Relaxed structures from a DFT study of Pd at the coincidence interface of Cu(111) with C-terminated 3C-SiC(-1-1-1)

They can include metastable forms and reference structures, such as a clean host or a free molecule. Learned potentials proposed many of the starting structures, and made any amorphous part.

A periodic cell (C36Cu90PdSi36), relaxed in r2SCAN with the first 31 atoms held:
163
Lattice="8.8487 2.1895 0 -6.3205 6.5684 0 0 0 24.6943" pbc="T T T"
C 0.001 0.001 20.831
C 5.888 1.471 20.833
C -2.095 2.19 20.832
C 0.859 2.926 20.833
C 3.794 3.65 20.831
C -1.263 5.11 20.837
C 1.683 5.849 20.832
C 4.634 6.554 20.833
C -3.376 7.291 20.832
Si -0.4 1.711 21.481
Si 2.542 2.426 21.503
Si 5.48 3.178 21.503
Si -2.523 3.886 21.495
Si 0.427 4.63 21.495
Si 3.36 5.346 21.503
Si -4.638 6.063 21.481
Si -1.692 6.813 21.495
Si 1.25 7.556 21.481
Cu 0.001 0.001 23.526
Cu -1.202 2.199 23.702
Cu 1.297 2.203 23.661
Cu 3.759 2.185 23.695
Cu 6.296 2.212 23.661
Cu 2.542 4.413 23.695
Cu 5.08 4.353 23.695
Cu -3.814 6.512 23.702
Cu 3.789 6.536 23.661
Cu 1.228 6.618 23.702
Cu -2.509 4.327 23.794
Cu 0.038 4.422 23.794
Cu -1.317 6.581 23.794
Cu 0.024 1.451 1.049
Cu -5.064 5.825 1.048
Cu 1.269 8.047 1.048
Cu 2.546 1.445 1.087
Cu 5.066 1.482 1.107
Cu -1.244 3.645 1.12
Cu 1.288 3.635 1.107
Cu 3.798 3.648 1.105
Cu 6.333 3.665 1.089
Cu -2.529 5.827 1.119
Cu 2.518 5.834 1.087
Cu 5.044 5.828 1.109
Cu 0.002 5.851 1.119
Cu 1.282 0.717 3.126
Cu 7.605 2.921 3.127
Cu 0.021 7.308 3.148
Cu 2.537 7.297 3.125
Cu -2.516 2.919 3.164
Cu 0.024 2.904 3.154
Cu 2.55 2.901 3.156
Cu 5.075 2.931 3.158
Cu -3.787 5.102 3.15
Cu -1.248 5.104 3.17
Cu 1.276 5.097 3.157
Cu 3.793 5.102 3.157
Cu -2.503 7.296 3.157
Cu -1.244 2.181 5.213
Cu 1.291 2.168 5.212
Cu 3.826 2.182 5.214
Cu 6.344 2.195 5.201
Cu -2.511 4.377 5.22
Cu 0.021 4.361 5.221
Cu 2.545 4.353 5.211
Cu 5.07 4.383 5.221
Cu -6.297 6.562 5.191
Cu -3.759 6.565 5.199
Cu -1.227 6.562 5.215
Cu 1.288 6.557 5.2
Cu 3.808 6.562 5.202
Cu -4.999 5.849 7.227
Cu 2.559 5.788 7.237
Cu 1.278 8.027 7.231
Cu 0.021 1.443 7.268
Cu 2.573 1.455 7.271
Cu 5.096 1.452 7.275
Cu -1.246 3.639 7.286
Cu 1.286 3.615 7.281
Cu 3.824 3.631 7.283
Cu 6.335 3.653 7.278
Cu -2.476 5.84 7.277
Cu 0.046 5.815 7.281
Cu 5.077 5.843 7.285
Cu 1.317 0.764 9.335
Cu 0.005 2.896 9.344
Cu 7.59 2.928 9.336
Cu -3.701 5.136 9.339
Cu 0.023 7.264 9.334
Pd 2.584 7.279 9.321
Cu -2.516 2.924 9.36
Cu 2.571 2.9 9.359
Cu 5.096 2.905 9.361
Cu 1.299 5.032 9.36
Cu -1.214 5.095 9.356
Cu 3.854 5.059 9.358
Cu -2.463 7.31 9.356
Cu -1.332 2.147 11.394
Cu 6.349 2.063 11.388
Cu 1.218 2.242 11.395
Cu -2.463 4.432 11.438
Cu -1.173 6.521 11.445
Cu 1.386 6.454 11.413
Cu -6.288 6.562 11.382
Cu 3.957 6.602 11.403
Cu -3.729 6.675 11.384
Cu 3.816 2.194 11.483
Cu -0.001 4.329 11.452
Cu 5.106 4.34 11.488
Cu 2.617 4.367 11.47
C 3.792 3.655 13.239
C -1.264 5.113 13.237
C -0.001 0.012 13.348
C 2.956 0.751 13.287
C 0.824 2.934 13.285
C -4.203 4.395 13.298
C 6.723 4.385 13.285
C 1.691 5.831 13.306
C -0.419 8.017 13.286
Si -0.433 1.71 13.888
Si 2.516 2.447 13.875
Si 5.476 3.155 13.877
Si -2.527 3.896 13.897
Si 0.42 4.632 13.902
Si 3.381 5.361 13.882
Si -4.633 6.099 13.887
Si -1.689 6.816 13.894
Si 1.27 7.543 13.89
C -0.428 1.714 15.797
C 2.526 2.443 15.783
C 5.473 3.164 15.784
C -2.525 3.901 15.796
C 0.415 4.628 15.799
C 3.376 5.354 15.788
C -4.629 6.09 15.797
C -1.684 6.812 15.793
C 1.263 7.541 15.799
Si 1.261 1.224 16.411
Si 4.21 1.949 16.411
Si 7.162 2.679 16.412
Si -0.843 3.411 16.426
Si 2.107 4.143 16.414
Si 5.059 4.868 16.413
Si -2.95 5.6 16.423
Si 0 6.331 16.424
Si 2.953 7.061 16.412
C 1.264 1.221 18.308
C 4.209 1.948 18.308
C 7.162 2.679 18.309
C -0.839 3.411 18.318
C 2.108 4.143 18.31
C 5.061 4.865 18.309
C -2.949 5.594 18.316
C -0.003 6.331 18.317
C 2.951 7.057 18.309
Si 0 0.003 18.928
Si 5.895 1.467 18.937
Si -2.1 2.192 18.938
Si 0.849 2.923 18.938
Si 3.793 3.652 18.936
Si -1.264 5.112 18.946
Si 1.683 5.847 18.938
Si 4.634 6.566 18.937
Si -3.374 7.296 18.937

A periodic cell (C36Cu90PdSi36), relaxed in r2SCAN with the first 31 atoms held:
163
Lattice="8.8487 2.1895 0 -6.3205 6.5684 0 0 0 24.6943" pbc="T T T"
C 0.001 0.001 20.831
C 5.888 1.471 20.833
C -2.095 2.19 20.832
C 0.859 2.926 20.833
C 3.794 3.65 20.831
C -1.263 5.11 20.837
C 1.683 5.849 20.832
C 4.634 6.554 20.833
C -3.376 7.291 20.832
Si -0.4 1.711 21.481
Si 2.542 2.426 21.503
Si 5.48 3.178 21.503
Si -2.523 3.886 21.495
Si 0.427 4.63 21.495
Si 3.36 5.346 21.503
Si -4.638 6.063 21.481
Si -1.692 6.813 21.495
Si 1.25 7.556 21.481
Cu 0.001 0.001 23.526
Cu -1.202 2.199 23.702
Cu 1.297 2.203 23.661
Cu 3.759 2.185 23.695
Cu 6.296 2.212 23.661
Cu 2.542 4.413 23.695
Cu 5.08 4.353 23.695
Cu -3.814 6.512 23.702
Cu 3.789 6.536 23.661
Cu 1.228 6.618 23.702
Cu -2.509 4.327 23.794
Cu 0.038 4.422 23.794
Cu -1.317 6.581 23.794
Cu 0.023 1.457 1.049
Cu 1.268 8.05 1.048
Cu 2.544 1.452 1.087
Cu 5.064 1.486 1.107
Cu 1.287 3.641 1.107
Cu -1.247 3.65 1.118
Cu 3.798 3.654 1.107
Cu 6.332 3.668 1.088
Cu -5.067 5.831 1.05
Cu -2.532 5.832 1.118
Cu 2.517 5.839 1.09
Cu 5.041 5.833 1.109
Cu 0.002 5.855 1.119
Cu 1.277 0.729 3.127
Cu 0.019 2.916 3.15
Cu 7.605 2.928 3.127
Cu 0.019 7.316 3.148
Cu 2.533 7.306 3.133
Cu -2.521 2.926 3.16
Cu 2.548 2.915 3.158
Cu 5.074 2.938 3.157
Cu -3.794 5.111 3.152
Cu -1.252 5.112 3.165
Cu 1.275 5.108 3.162
Cu 3.791 5.112 3.165
Cu -2.51 7.305 3.156
Cu 0.023 0.008 5.199
Cu -1.248 2.195 5.205
Cu 1.283 2.192 5.206
Cu 3.821 2.198 5.212
Cu 6.35 2.205 5.201
Cu -2.519 4.385 5.21
Cu 0.013 4.38 5.218
Cu 2.542 4.376 5.226
Cu 5.066 4.389 5.221
Cu -3.774 6.576 5.201
Cu -1.237 6.575 5.206
Cu 1.283 6.572 5.213
Cu 3.8 6.577 5.216
Cu 2.541 1.482 7.247
Cu 5.119 1.481 7.245
Cu 0.016 1.467 7.26
Cu -1.253 3.654 7.276
Cu 1.276 3.652 7.281
Cu 3.814 3.651 7.291
Cu 6.341 3.665 7.273
Cu -2.497 5.836 7.252
Cu 0.028 5.84 7.282
Cu 2.551 5.836 7.281
Cu 5.068 5.847 7.28
Cu -5.026 5.853 7.267
Cu 1.306 8.034 7.261
Cu 1.261 0.751 9.338
Cu -0.005 2.912 9.339
Cu 7.605 2.922 9.332
Cu -3.77 5.12 9.338
Cu 0.099 7.288 9.339
Cu 2.578 7.301 9.335
Cu -2.525 2.946 9.354
Cu 2.534 2.961 9.362
Cu 5.111 2.974 9.361
Cu -1.21 5.089 9.354
Cu 1.299 5.089 9.355
Cu 3.818 5.12 9.364
Pd -2.466 7.339 9.357
Cu 0.013 0.003 11.357
Cu 6.328 2.088 11.385
Cu -1.349 2.16 11.383
Cu 1.2 2.254 11.391
Cu -0.012 4.344 11.441
Cu -2.485 4.454 11.43
Cu 1.385 6.496 11.386
Cu 3.925 6.623 11.393
Cu -3.762 6.687 11.432
Cu 3.793 2.249 11.516
Cu 2.582 4.404 11.481
Cu 5.089 4.379 11.488
Cu -1.161 6.528 11.48
C 3.794 3.647 13.242
C -1.261 5.114 13.237
C 0.001 0.001 13.337
C 2.955 0.747 13.313
C 0.827 2.929 13.286
C -4.198 4.393 13.293
C 6.725 4.38 13.281
C 1.698 5.825 13.289
C -0.418 8.01 13.283
Si -0.43 1.702 13.881
Si 2.515 2.444 13.886
Si 5.479 3.149 13.876
Si -2.523 3.893 13.893
Si 0.424 4.629 13.896
Si 3.385 5.358 13.878
Si -4.635 6.092 13.894
Si -1.689 6.813 13.903
Si 1.272 7.536 13.882
C -0.426 1.709 15.793
C 2.527 2.441 15.79
C 5.475 3.16 15.783
C -2.523 3.898 15.793
C 0.418 4.626 15.795
C 3.378 5.351 15.785
C -4.63 6.086 15.802
C -1.683 6.809 15.799
C 1.265 7.536 15.794
Si 1.262 1.22 16.413
Si 4.211 1.947 16.414
Si 7.164 2.674 16.409
Si -0.841 3.407 16.422
Si 2.108 4.142 16.415
Si 5.062 4.865 16.411
Si -2.949 5.596 16.424
Si 0.002 6.327 16.424
Si 2.953 7.056 16.412
C 1.265 1.219 18.309
C 4.21 1.946 18.31
C 7.163 2.676 18.308
C -0.837 3.409 18.315
C 2.109 4.142 18.311
C 5.062 4.863 18.308
C -2.949 5.592 18.316
C -0.002 6.329 18.316
C 2.951 7.055 18.309
Si 0.001 0.001 18.928
Si 5.896 1.465 18.937
Si -2.099 2.191 18.937
Si 0.85 2.922 18.937
Si 3.794 3.651 18.936
Si -1.263 5.11 18.946
Si 1.684 5.845 18.938
Si 4.634 6.563 18.937
Si -3.373 7.294 18.937

A periodic cell (C36Cu90PdSi36), relaxed in r2SCAN with the first 31 atoms held:
163
Lattice="8.8487 2.1895 0 -6.3205 6.5684 0 0 0 24.6943" pbc="T T T"
C 0.001 0.001 20.831
C 5.888 1.471 20.833
C -2.095 2.19 20.832
C 0.859 2.926 20.833
C 3.794 3.65 20.831
C -1.263 5.11 20.837
C 1.683 5.849 20.832
C 4.634 6.554 20.833
C -3.376 7.291 20.832
Si -0.4 1.711 21.481
Si 2.542 2.426 21.503
Si 5.48 3.178 21.503
Si -2.523 3.886 21.495
Si 0.427 4.63 21.495
Si 3.36 5.346 21.503
Si -4.638 6.063 21.481
Si -1.692 6.813 21.495
Si 1.25 7.556 21.481
Cu 0.001 0.001 23.526
Cu -1.202 2.199 23.702
Cu 1.297 2.203 23.661
Cu 3.759 2.185 23.695
Cu 6.296 2.212 23.661
Cu 2.542 4.413 23.695
Cu 5.08 4.353 23.695
Cu -3.814 6.512 23.702
Cu 3.789 6.536 23.661
Cu 1.228 6.618 23.702
Cu -2.509 4.327 23.794
Cu 0.038 4.422 23.794
Cu -1.317 6.581 23.794
Cu -5.073 5.83 1.048
Cu 0.016 1.455 1.05
Cu 2.538 1.45 1.087
Cu 5.059 1.485 1.109
Cu 1.281 3.64 1.107
Cu -1.25 3.651 1.118
Cu 3.792 3.653 1.105
Cu 6.327 3.668 1.089
Cu -2.538 5.832 1.118
Cu 2.512 5.84 1.089
Cu 5.037 5.833 1.108
Cu -0.004 5.856 1.119
Cu 1.261 8.05 1.051
Cu 1.265 0.726 3.128
Cu 0.009 2.915 3.149
Cu 7.591 2.928 3.132
Cu 2.523 7.307 3.133
Cu -2.528 2.928 3.159
Cu 2.538 2.914 3.156
Cu 5.064 2.938 3.158
Cu -3.804 5.111 3.152
Cu -1.263 5.116 3.167
Cu 1.264 5.109 3.158
Cu 3.782 5.112 3.158
Cu -2.522 7.305 3.157
Cu 0.006 7.316 3.154
Cu 0.003 0.007 5.203
Cu -1.26 2.196 5.21
Cu 1.27 2.187 5.204
Cu 3.807 2.195 5.212
Cu 6.328 2.203 5.212
Cu -2.532 4.39 5.212
Cu -0.003 4.381 5.213
Cu 2.527 4.378 5.214
Cu 5.059 4.396 5.213
Cu -3.79 6.573 5.204
Cu -1.257 6.579 5.215
Cu 1.268 6.572 5.213
Cu 3.784 6.573 5.21
Cu 2.54 1.452 7.249
Cu 0.004 1.466 7.267
Cu 5.072 1.474 7.284
Cu -1.276 3.658 7.277
Cu 1.244 3.657 7.254
Cu 3.82 3.669 7.254
Cu 6.327 3.664 7.277
Cu -5.055 5.844 7.26
Cu 0.003 5.844 7.278
Cu 2.529 5.833 7.279
Cu -2.517 5.853 7.275
Cu 5.055 5.859 7.278
Cu 1.274 8.033 7.266
Cu 1.25 0.717 9.332
Cu -0.058 2.915 9.344
Cu 7.584 2.918 9.334
Cu -3.778 5.152 9.339
Cu 0.034 7.293 9.339
Cu 2.545 7.303 9.334
Cu -2.555 2.947 9.355
Pd 2.542 2.929 9.365
Cu 5.104 2.934 9.364
Cu -1.262 5.116 9.351
Cu 1.248 5.122 9.354
Cu 3.811 5.154 9.363
Cu -2.471 7.295 9.356
Cu 0.002 0.007 11.355
Cu 6.321 2.089 11.395
Cu -1.39 2.162 11.386
Cu 1.152 2.262 11.42
Cu -0.059 4.362 11.433
Cu -2.524 4.452 11.441
Cu -1.204 6.543 11.441
Cu 1.348 6.509 11.385
Cu 3.899 6.635 11.394
Cu -3.761 6.701 11.377
Cu 3.795 2.205 11.539
Cu 2.541 4.425 11.529
Cu 5.038 4.363 11.477
C -1.258 5.11 13.234
C 0.006 0.001 13.335
C 2.964 0.75 13.287
C 0.831 2.925 13.303
C 3.8 3.65 13.252
C -4.193 4.392 13.289
C 6.73 4.378 13.291
C 1.704 5.82 13.283
C -0.414 8.012 13.287
Si -0.427 1.699 13.887
Si 2.522 2.442 13.887
Si 5.483 3.151 13.882
Si -2.519 3.891 13.895
Si 0.426 4.627 13.896
Si 3.393 5.36 13.883
Si -4.626 6.095 13.881
Si -1.685 6.811 13.896
Si 1.279 7.534 13.88
C -0.423 1.707 15.798
C 2.531 2.44 15.791
C 5.478 3.159 15.788
C -2.52 3.897 15.794
C 0.421 4.626 15.795
C 3.381 5.352 15.788
C -4.624 6.087 15.794
C -1.68 6.808 15.795
C 1.268 7.534 15.792
Si 1.265 1.219 16.412
Si 4.215 1.945 16.415
Si 7.167 2.672 16.411
Si -0.838 3.406 16.422
Si 2.111 4.141 16.414
Si 5.065 4.864 16.413
Si -2.946 5.596 16.422
Si 0.004 6.327 16.423
Si 2.957 7.058 16.41
C 1.267 1.218 18.309
C 4.212 1.945 18.31
C 7.165 2.675 18.309
C -0.836 3.408 18.316
C 2.111 4.141 18.31
C 5.064 4.863 18.309
C -2.947 5.592 18.315
C 0 6.329 18.316
C 2.954 7.055 18.308
Si 0.003 0 18.928
Si 5.898 1.464 18.938
Si -2.098 2.19 18.937
Si 0.851 2.921 18.937
Si 3.795 3.65 18.936
Si -1.261 5.109 18.945
Si 1.685 5.845 18.937
Si 4.636 6.564 18.937
Si -3.371 7.294 18.937

A periodic cell (C36Cu90PdSi36), relaxed in r2SCAN with the first 31 atoms held:
163
Lattice="8.8487 2.1895 0 -6.3205 6.5684 0 0 0 24.6943" pbc="T T T"
C 0.001 0.001 20.831
C 5.888 1.471 20.833
C -2.095 2.19 20.832
C 0.859 2.926 20.833
C 3.794 3.65 20.831
C -1.263 5.11 20.837
C 1.683 5.849 20.832
C 4.634 6.554 20.833
C -3.376 7.291 20.832
Si -0.4 1.711 21.481
Si 2.542 2.426 21.503
Si 5.48 3.178 21.503
Si -2.523 3.886 21.495
Si 0.427 4.63 21.495
Si 3.36 5.346 21.503
Si -4.638 6.063 21.481
Si -1.692 6.813 21.495
Si 1.25 7.556 21.481
Cu 0.001 0.001 23.526
Cu -1.202 2.199 23.702
Cu 1.297 2.203 23.661
Cu 3.759 2.185 23.695
Cu 6.296 2.212 23.661
Cu 2.542 4.413 23.695
Cu 5.08 4.353 23.695
Cu -3.814 6.512 23.702
Cu 3.789 6.536 23.661
Cu 1.228 6.618 23.702
Cu -2.509 4.327 23.794
Cu 0.038 4.422 23.794
Cu -1.317 6.581 23.794
Cu 0.015 1.455 1.048
Cu -5.075 5.83 1.047
Cu 1.259 8.05 1.049
Cu 2.537 1.45 1.089
Cu 5.057 1.485 1.11
Cu 1.281 3.639 1.106
Cu -1.252 3.65 1.117
Cu 3.792 3.652 1.106
Cu 6.324 3.668 1.089
Cu -2.539 5.832 1.118
Cu 2.511 5.838 1.087
Cu 5.036 5.834 1.107
Cu -0.005 5.856 1.119
Cu 1.263 0.726 3.126
Cu 0.007 2.912 3.147
Cu 7.587 2.926 3.127
Cu 2.519 7.304 3.128
Cu -2.533 2.929 3.157
Cu 2.537 2.912 3.158
Cu 5.061 2.937 3.164
Cu -3.807 5.114 3.15
Cu -1.264 5.115 3.164
Cu 1.263 5.106 3.156
Cu 3.781 5.111 3.158
Cu -2.523 7.304 3.163
Cu 0.003 7.316 3.154
Cu -1.27 2.193 5.199
Cu 1.269 2.185 5.203
Cu 3.802 2.195 5.225
Cu 6.325 2.202 5.213
Cu 8.846 2.189 5.192
Cu -2.541 4.395 5.206
Cu -0.003 4.376 5.208
Cu 2.531 4.376 5.214
Cu 5.053 4.393 5.222
Cu -3.795 6.58 5.209
Cu -1.257 6.574 5.219
Cu 1.263 6.566 5.208
Cu 3.781 6.575 5.205
Cu -0.006 1.44 7.233
Cu -1.303 3.67 7.244
Cu 1.282 3.656 7.246
Cu 2.534 1.476 7.281
Cu 5.071 1.466 7.286
Cu 3.802 3.655 7.289
Cu 6.317 3.66 7.282
Cu -5.056 5.846 7.258
Cu 0.003 5.827 7.282
Cu 2.531 5.837 7.271
Cu -2.53 5.865 7.277
Cu 5.043 5.856 7.277
Cu 1.265 8.019 7.26
Cu 1.283 0.717 9.333
Pd -0.032 2.916 9.333
Cu 7.556 2.878 9.332
Cu -3.788 5.149 9.337
Cu 0.025 7.281 9.34
Cu 2.545 7.3 9.333
Cu -2.599 2.941 9.357
Cu 2.559 2.927 9.37
Cu 5.06 2.926 9.363
Cu 1.289 5.115 9.354
Cu 3.785 5.12 9.359
Cu -1.287 5.153 9.353
Cu -2.5 7.335 9.358
Cu 0.002 0.011 11.35
Cu 6.31 2.085 11.392
Cu -1.399 2.159 11.402
Cu 1.19 2.257 11.44
Cu -2.531 4.448 11.437
Cu 1.354 6.506 11.388
Cu -1.219 6.555 11.442
Cu 3.893 6.627 11.387
Cu -3.761 6.691 11.387
Cu 3.775 2.22 11.493
Cu -0.066 4.385 11.474
Cu 2.543 4.401 11.486
Cu 5.031 4.362 11.48
C 3.799 3.65 13.243
C -1.254 5.109 13.238
C 0.007 0.003 13.332
C 2.964 0.748 13.289
C 0.837 2.928 13.314
C -4.192 4.391 13.284
C 6.733 4.377 13.294
C 1.702 5.825 13.286
C -0.413 8.012 13.287
Si -0.423 1.699 13.89
Si 2.528 2.443 13.888
Si 5.483 3.15 13.879
Si -2.518 3.891 13.895
Si 0.431 4.63 13.905
Si 3.391 5.359 13.877
Si -4.627 6.093 13.881
Si -1.681 6.811 13.896
Si 1.278 7.537 13.881
C -0.422 1.707 15.8
C 2.535 2.439 15.791
C 5.479 3.16 15.786
C -2.519 3.897 15.794
C 0.423 4.626 15.801
C 3.382 5.352 15.784
C -4.624 6.087 15.793
C -1.679 6.808 15.795
C 1.269 7.536 15.793
Si 1.267 1.219 16.412
Si 4.217 1.945 16.415
Si 7.167 2.674 16.412
Si -0.838 3.407 16.424
Si 2.114 4.141 16.415
Si 5.064 4.865 16.412
Si -2.945 5.596 16.422
Si 0.005 6.328 16.424
Si 2.958 7.057 16.409
C 1.268 1.218 18.309
C 4.213 1.945 18.311
C 7.165 2.676 18.309
C -0.835 3.409 18.317
C 2.112 4.142 18.311
C 5.064 4.863 18.309
C -2.946 5.592 18.315
C 0 6.329 18.317
C 2.954 7.055 18.307
Si 0.003 0.001 18.928
Si 5.899 1.465 18.938
Si -2.098 2.19 18.937
Si 0.852 2.922 18.938
Si 3.796 3.65 18.937
Si -1.261 5.11 18.946
Si 1.686 5.845 18.938
Si 4.636 6.564 18.937
Si -3.37 7.294 18.938

A periodic cell (C36Cu90PdSi36), relaxed in r2SCAN with the first 31 atoms held:
163
Lattice="8.8487 2.1895 0 -6.3205 6.5684 0 0 0 24.6943" pbc="T T T"
C 0.001 0.001 20.831
C 5.888 1.471 20.833
C -2.095 2.19 20.832
C 0.859 2.926 20.833
C 3.794 3.65 20.831
C -1.263 5.11 20.837
C 1.683 5.849 20.832
C 4.634 6.554 20.833
C -3.376 7.291 20.832
Si -0.4 1.711 21.481
Si 2.542 2.426 21.503
Si 5.48 3.178 21.503
Si -2.523 3.886 21.495
Si 0.427 4.63 21.495
Si 3.36 5.346 21.503
Si -4.638 6.063 21.481
Si -1.692 6.813 21.495
Si 1.25 7.556 21.481
Cu 0.001 0.001 23.526
Cu -1.202 2.199 23.702
Cu 1.297 2.203 23.661
Cu 3.759 2.185 23.695
Cu 6.296 2.212 23.661
Cu 2.542 4.413 23.695
Cu 5.08 4.353 23.695
Cu -3.814 6.512 23.702
Cu 3.789 6.536 23.661
Cu 1.228 6.618 23.702
Cu -2.509 4.327 23.794
Cu 0.038 4.422 23.794
Cu -1.317 6.581 23.794
Cu 0.02 1.454 1.049
Cu -5.068 5.83 1.049
Cu 1.266 8.049 1.049
Cu 2.542 1.45 1.088
Cu 5.062 1.484 1.109
Cu -1.248 3.648 1.118
Cu 1.285 3.638 1.108
Cu 3.796 3.652 1.108
Cu 6.329 3.667 1.089
Cu -2.533 5.831 1.118
Cu 2.516 5.838 1.088
Cu 5.04 5.832 1.11
Cu 0 5.854 1.118
Cu 1.273 0.727 3.129
Cu 0.016 2.909 3.149
Cu 7.597 2.924 3.128
Cu 0.015 7.313 3.149
Cu 2.533 7.303 3.129
Cu -2.525 2.924 3.159
Cu 2.546 2.911 3.163
Cu 5.07 2.936 3.164
Cu -3.796 5.11 3.151
Cu -1.255 5.111 3.164
Cu 1.273 5.104 3.158
Cu 3.787 5.109 3.164
Cu -2.514 7.304 3.159
Cu -1.255 2.185 5.203
Cu 1.28 2.186 5.213
Cu 3.817 2.192 5.225
Cu 6.338 2.195 5.211
Cu -2.523 4.385 5.208
Cu 0.013 4.371 5.209
Cu 2.537 4.371 5.226
Cu 5.063 4.39 5.224
Cu -6.306 6.571 5.194
Cu -3.781 6.577 5.203
Cu -1.243 6.573 5.208
Cu 1.284 6.569 5.203
Cu 3.8 6.573 5.212
Cu 0.045 5.841 7.25
Cu 0.013 1.456 7.26
Cu 2.55 1.473 7.275
Cu 5.087 1.457 7.286
Cu -1.258 3.629 7.252
Cu 1.274 3.643 7.286
Cu 3.811 3.65 7.292
Cu 6.326 3.647 7.277
Cu -5.041 5.848 7.259
Cu 2.556 5.832 7.275
Cu -2.522 5.861 7.251
Cu 5.072 5.851 7.286
Cu 1.291 8.03 7.259
Cu 1.283 0.743 9.332
Cu 0.008 2.878 9.342
Cu 7.599 2.915 9.331
Cu -3.798 5.148 9.342
Cu 0.071 7.311 9.341
Cu 2.564 7.298 9.332
Cu -2.556 2.903 9.359
Cu 2.551 2.922 9.361
Cu 5.079 2.923 9.362
Pd -1.238 5.115 9.363
Cu 1.334 5.077 9.357
Cu 3.817 5.111 9.362
Cu -2.497 7.358 9.358
Cu -6.301 6.57 11.35
Cu 6.34 2.097 11.39
Cu -1.352 2.161 11.384
Cu 1.203 2.242 11.391
Cu 1.373 6.487 11.381
Cu 3.904 6.619 11.389
Cu -3.742 6.688 11.383
Cu 3.794 2.218 11.483
Cu -0.008 4.331 11.494
Cu -2.527 4.442 11.494
Cu 2.586 4.389 11.479
Cu 5.076 4.356 11.485
Cu -1.178 6.57 11.496
C 3.795 3.652 13.239
C 0.003 0.003 13.332
C 2.96 0.748 13.289
C 0.826 2.933 13.284
C -4.191 4.392 13.287
C 6.726 4.38 13.285
C -1.26 5.112 13.257
C 1.698 5.826 13.289
C -0.419 8.008 13.283
Si -0.429 1.702 13.881
Si 2.519 2.445 13.874
Si 5.478 3.15 13.874
Si -2.521 3.889 13.908
Si 0.428 4.631 13.908
Si 3.388 5.36 13.875
Si -4.63 6.095 13.882
Si -1.69 6.814 13.908
Si 1.275 7.537 13.881
C -0.425 1.71 15.793
C 2.528 2.442 15.783
C 5.476 3.16 15.782
C -2.522 3.897 15.801
C 0.42 4.626 15.802
C 3.38 5.353 15.783
C -4.627 6.087 15.794
C -1.683 6.81 15.801
C 1.265 7.537 15.793
Si 1.264 1.221 16.409
Si 4.211 1.948 16.413
Si 7.165 2.675 16.409
Si -0.839 3.407 16.425
Si 2.111 4.142 16.414
Si 5.061 4.864 16.413
Si -2.95 5.597 16.425
Si 0.003 6.329 16.425
Si 2.955 7.058 16.409
C 1.266 1.219 18.307
C 4.21 1.947 18.309
C 7.164 2.677 18.307
C -0.837 3.409 18.317
C 2.111 4.142 18.31
C 5.062 4.863 18.309
C -2.949 5.593 18.317
C -0.001 6.33 18.317
C 2.952 7.056 18.307
Si 0.002 0.002 18.927
Si 5.897 1.466 18.937
Si -2.099 2.191 18.937
Si 0.851 2.922 18.937
Si 3.794 3.651 18.937
Si -1.262 5.11 18.946
Si 1.685 5.845 18.938
Si 4.635 6.564 18.937
Si -3.373 7.295 18.937
